DFT results

DFT-r2SCAN gives an O atom (bonded to 2 Ga and 1 Zn at 1.86 to 1.98 Å) in low-density non-crystalline InGaZnO4 (mass density 4.75 g/cm³) (defect-free quenched configuration #5) (remark: such values missed their lab check; a learned potential made the glass) a quadrupole coupling C_Q of ¹⁷O of 4.27 MHz and a field-gradient asymmetry η of 0.82.